Computed values

PtTeSeS3 [P-1] was studied in rVV10, where its volume equals 23.4 Å³ per atom. Within PET-OMAD-S (machine-learned potential), YHfIr2 [P4/mmm] is found to have a volume of 18.2 Å³ per atom. ordered Mg0.25Hg0.5Zn0.25Se [I-42m] was studied in PET-OMat-S (machine-learned potential), where its volume equals 27.9 Å³ per atom. RbAgF2 [R-3m] was studied in PET-OMat-S (machine-learned potential), where its volume equals 26.6 Å³ per atom. Ba2Ta5Nb3O12 [Fmmm] was studied in SevenNet-l3i5 (machine-learned potential), where its volume equals 13.5 Å³ per atom. Within r2SCAN+rVV10, CaNiSb2 [P4/nmm] is found to have a volume of 23.0 Å³ per atom. Within GGA-PBEsol, BaMgPtGe2 [I-4m2] is found to have a volume of 21.5 Å³ per atom. Within PET-OMat-S (machine-learned potential), Ni4PdSn [P-1] is found to have a volume of 13.0 Å³ per atom. Ca2Ta3NbRu6 [I4mm] was studied in HSE12s, where its volume equals 17.0 Å³ per atom. Within r²SCAN, Nb3VB4 [Cm] is found to have a volume of 10.9 Å³ per atom. Within r²SCAN, ordered Cs0.4Li0.6At [C2/m] is found to have a volume of 42.8 Å³ per atom. ordered CaAl0.25Ga0.75AsO [Cm] was studied in MACE-MPA-0+D3(BJ) (machine-learned potential), where its volume equals 18.5 Å³ per atom. ordered Mg0.5Zn0.25Cd0.25Te0.25Se0.75 [Cm] was studied in r²SCAN, where its volume equals 27.6 Å³ per atom. ordered ZrAgSi1.5Ge0.5 [P-4m2] was studied in GGA-PBEsol, where its volume equals 16.8 Å³ per atom. Within HSE06+D3, Zr4S7Se [Cm] is found to have a volume of 23.7 Å³ per atom. Sr2In3Bi2 [C2/m] was studied in GGA-PBEsol, where its volume equals 31.1 Å³ per atom. Hf2WTiO8 [Cmm2] was studied in PET-OMat-S (machine-learned potential), where its volume equals 12.1 Å³ per atom. Within GGA-PBEsol, Ho2Fe6BC3 [P-6m2] is found to have a volume of 10.0 Å³ per atom. Within GGA-PBEsol, Ti3Rh4In [C2/m] is found to have a volume of 15.1 Å³ per atom. Sc8Ir2CuAu3In2 [Pm] was studied in HSE06, where its volume equals 19.2 Å³ per atom. Within HSE06, Mn2Fe4GeGa [Amm2] (remark: doubtful) is found to have a volume of 14.0 Å³ per atom. Within r²SCAN, KAu [Pm-3m] is found to have a volume of 30.3 Å³ per atom. PbCdSnTe3 [Imm2] was studied in r²SCAN, where its volume equals 31.8 Å³ per atom. Within r²SCAN, La2Ta2O5Se2 [I4/mmm] is found to have a volume of 17.7 Å³ per atom. Fe3B2 [Immm] was studied in GGA-PBEsol, where its volume equals 8.5 Å³ per atom. Within r²SCAN, PdCu4Au2 [P-4m2] is found to have a volume of 14.8 Å³ per atom. Within r2SCAN+rVV10, Rh4CuNiAl6 [C2/m] is found to have a volume of 12.9 Å³ per atom. ScSi [P21/m] was studied in MACE-MPA-0 (machine-learned potential), where its volume equals 18.0 Å³ per atom. Within GGA-PBEsol, LiLaAg2P2 [P-3m1] is found to have a volume of 18.1 Å³ per atom. ordered Na0.75Li0.25CaTlSn [P-43m] was studied in PET-MAD-S 1.6 (machine-learned potential), where its volume equals 26.9 Å³ per atom. ScGa2AlO6 [C2/c] was studied in GGA-PBEsol, where its volume equals 10.7 Å³ per atom. Within r²SCAN, CaAs2 [P21/m] is found to have a volume of 23.2 Å³ per atom.